DFT results

Cs2InBr5 in P4/mmm / PBEsol+D3 / G_VRH 6.83 GPa / VRH-averaged elastic modulus E 17.85 GPa / elastic constant C11 29.95 GPa / elastic constant C12 3.06 GPa / elastic constant C13 7.56 GPa / elastic constant C33 48.28 GPa
ordered Cd0.8Hg0.2S0.4Te0.6 in Cm / Stillinger-Weber (force field) / G_VRH 22.94 GPa / VRH-averaged elastic modulus E 59.41 GPa / maximum phonon frequency at Γ (simulation cell) 352.1 cm⁻¹ / Poisson's ratio (Voigt–Reuss–Hill average) 0.295 / polycrystalline longitudinal elastic wave velocity v_l 3.606 km s⁻¹ / polycrystalline shear wave velocity 1.944 km s⁻¹